Simulation summary

r2SCAN gives the (11-1) surface of Cs3NpO4(OH)2·3H2O [C2/c] (ending in H over 2 Cs, CsO2, O, OH, 2 H, O3H, H, H and O2H) a surface energy γ of 0.20 J/m².